Computed values

| Compound | Space group | System | Method | Remark | Result |
|---|---|---|---|---|---|
| the reaction SiH2N(CH3)2* → N(CH3)2* + SiH2* on Ni/Si-terminated NiSi(010) (axes b < a < c) | - | - | optB88-vdW//rev-vdW-DF2 | not checked against measurements | Δ_rE for separately adsorbed species -0.13 eV |
| regular O atom (as a self-trapping site) near the interface of SiO2 on Si3N4 | - | 2.5 Å into the amorphous SiO2 from interface 1, at a site bonded to 2 Si, Fermi level at the VBM of amorphous Si3N4 | r²SCAN | one site in one model; not checked against measurements | charge-state 0 formation energy measured from the as-built neutral site 0.00 eV |
| wurtzite AlN | P63mc | Zr on Al's site next to interstitial H, charge -1, spin 1/2, about Cs symmetry, nucleus: Al with 4 N at 1.85 to 1.91 Å, 3.06 Å from the atom with the most spin | HSE06 | - | ²⁷Al quadrupolar coupling constant 1.53 MHz; EFG asymmetry parameter η 0.65; integrated spin magnetization in the atom's Voronoi volume 0.016 electrons; N_s↑ − N_s↓ in the atom's PAW sphere 0.003 electrons; N_d↑ − N_d↓ in the atom's PAW sphere 0.005 electrons |
| amorphous indium-gallium oxide (1:5 In:Ga) | - | O atom (bonded to 1 In and 2 Ga; 3.20 Å from the defect) at interstitial H (charge -1; as a hydroxyl; nearest metals Ga at 2.4 Å, In at 2.6 Å, Ga at 2.7 Å, Ga at 2.9 Å and Ga at 2.9 Å) | HSE06 on r²SCAN geometries | such values missed their lab check; a learned potential made the glass; metals trap two of the electrons, and in HSE06 such forms are almost never as stable as charge +1 | electric quadrupole coupling constant C_Q of the O-17 nucleus 5.22 MHz |
| boron-doped TiO2 in the rutile phase (3 B replacing Ti, 1 B interstitial, 12-f.u. cell) | - | lowest-energy configuration in the search, zero-stress geometry, symmetry P1, a ≤ b along the parent rutile axes | GGA-PBEsol | the same calculation in r2SCAN+rVV10 missed its lab check; the rutile cell is partly reconstructed; the rutile cell can't hold a distortion that may lower it; the cell is polar, so this may be a frozen ferroelectric's response; undoped rutile TiO2 comes out much too soft | frequency of the soft mode polarized along a 108 cm-1; soft-mode frequency (E ∥ b) 137 cm-1; ω_soft (E ∥ c) 280 cm-1; Δε_soft/ε_ion along a 0.15; fraction of the b-axis ionic permittivity due to the soft mode 0.16; soft-mode share of the c-axis lattice permittivity 0.06 |
| Si-N cleavage reaction in silicon nitride wet etching by aqueous OH⁻ (model cluster SiF3-NHSiH3) | - | plus 6 explicit H2O, etchant conc. 1 M, proceeding associatively on a path other than the lowest found | r²SCAN-D4/SMD//B3LYP-D4 | this method missed its lab check; ωB97M-V's Si-N barriers are far below those from measured etch rates | ΔG‡ at 25 °C (maximum rise in G from the reactants or any prior minimum) 49.0 kJ mol⁻¹ |
| the reaction SiN(CH3)2* → N(CH3)2* + Si* on Si/Ti-terminated Ti5Si3(0001) | - | - | rev-vdW-DF2 | this method missed its lab check; the program warned about an electronic state | energy barrier for the surface reaction from the adsorbed initial state 0.95 eV |
| orthorhombic hafnium oxide (HfO2) | Pca21, No. 29 | Mg_Hf–Sc_Hf complex, ground-state configuration in each charge state | HSE06 | the pair may not be bound; its two charges lie on unlike sites or axes; not checked against measurements | CTL (-1/-3) referenced to the valence band edge, cell volume changed hydrostatically by -1.5% 1.727 eV; CTL (-1/-3) referenced to the valence band edge, cell volume changed hydrostatically by +1.5% 1.684 eV; ε(-1/-3) − E_VBM at -2% biaxial (001) strain 1.771 eV; ε(-1/-3) − E_VBM at +2% biaxial (001) strain 1.613 eV; thermodynamic transition level ε(-1/-3) relative to the valence band maximum, uniaxial stress along [100] giving -1% strain 1.726 eV; thermodynamic transition level ε(-1/-3) relative to the valence band maximum, uniaxial stress along [100] giving +1% strain 1.681 eV |
| gas-phase TS for protolytic formation of Rh(CH3O)F5 from RhF6 and CH3OH with release of HF | - | multiplicity 4 | ωB97X-D3(BJ) | a structure keeps a stray imaginary mode | magnitude of the imaginary vibrational frequency 108 cm-1; overall charge on the first reactant's atoms by Hirshfeld (stockholder) partitioning -0.24 e; net spin population on the first reactant fragment 2.00 |
| MoF5 adsorbed on Si-terminated tetragonal MoSi2(112) precovered with 5.6 I per nm² | - | 1.24 nm² cell | optB88-vdW//rev-vdW-DF2 | the same calculation in rev-vdW-DF2 missed its lab check on clean surfaces; the surface itself rearranges; the layer rearranges into a higher form than its reference, and a lower one may exist; the search may have missed a lower arrangement of the layer | binding energy to the surface (negative if bound) -1.15 eV |
| an N dangling bond (backed by two Si) with added H near the interface of Si3N4 on the polar faces of Al0.25Ga0.75N | - | 5.4 Å into the amorphous Si3N4 from interface 1, the metal face, (0001), of Al0.25Ga0.75N against Si3N4 | HISS | one site in one model; a lower structure may be missing; not checked against measurements | BE w.r.t. free H atom (positive = bound, midgap E_F in Al0.25Ga0.75N) 4.89 eV; binding energy relative to an isolated H atom with the Fermi level at the conduction band minimum of Al0.25Ga0.75N (positive = bound) 2.68 eV |
| bare Si(100)-p(2×2) surface with asymmetric dimers | - | one impact of a neutral 25 eV Kr atom, normal incidence, aimed 0.1 Å from the topmost Si atom, impact parameters 0.10 Å to top-layer Si and 1.82 Å to Si lying 1.4 Å below the top, slab temperature 0 K | r²SCAN | not checked against measurements; not converged with the k-mesh; one trajectory, not a mean | ΔE from the pre-impact slab and free projectile to the relaxed slab and everything that left it, at rest 3.80 eV |
| amorphous In-Zn oxide (In:Zn = 1:2) | - | Zn atom (bonded to 4 O; 3.33 Å from the defect) at interstitial H (charge +1; as a hydroxyl; nearest metals Zn at 2.2 Å, Zn at 2.5 Å, In at 2.6 Å, In at 2.6 Å and In at 2.8 Å) | r²SCAN | such values missed their lab check; a learned potential made the glass | ⁶⁷Zn quadrupole coupling C_Q (eQV_zz/h) -8.5 MHz; EFG asymmetry parameter η 0.67 |
| H-adsorbed GaN(10-10) (θ = 18.3 H/nm², initially adsorbate-free surface) | - | 0.99 nm² slab cell | r²SCAN+rVV10 | a rebuilt layer, which a real surface needn't reach; from a provisional projection | ICOHP_avg,before of retained Ga–N back bonds for surface Ga that ends up bonded to 1 added H -6.69 eV; ⟨ICOHP⟩ of intact Ga–N backbonds, after modification, surface Ga with 1 added H -5.32 eV |
| bare TiN (100) substrate | - | surface N atom (bonded to 5 Ti, and to Si of the adsorbate; 0.3 Å above the adsorbate-free surface's top heavy atom) beside intact adsorbed SiMe2Cl2, adsorbate coverage of 0.86 per nm² | PBEsol ΔSCF on r²SCAN+rVV10 geometries | its lab check passed, but had no case like this; partly dissociated, with a bond stretched by over 18%; at best metastable, as a reacted form is lower | N 1s binding energy (referenced to the Fermi level, calibrated to one measured line) 397.70 eV; E_B(N 1s) − E_B(substrate N 1s) 0.26 eV |
| cubic gallium arsenide | - | Ta_Ga, charge +1, spin 1/2, about D2d symmetry, nucleus: Ga with 4 As at 2.45 Å, 8.02 Å from the atom with the most spin, mean of 8 alike | DD-PBE0 on HSE06 geometries | the isotropic part lacks core polarization | ⁶⁹Ga isotropic hyperfine coupling 5.35 MHz; axial hyperfine coupling constant b of ⁶⁹Ga (with A∥ = a + 2b) 0.26 MHz |